Compound & Symmetry & System & Theory & Result \\
\hline
bismuth tetratitanate & P1̄, #2 & S at the O position (S_{O}) (site 5 of 6), 1/22 substitution & HSE06 & substitution energy E_sub 4.05 eV \\
In₃Se & R3̄m, #166 & S at the Se position (S_{Se}), 1/7 substitution & r2SCAN & N(E) within ~0.4 eV of EF 0.366 states/eV per atom \\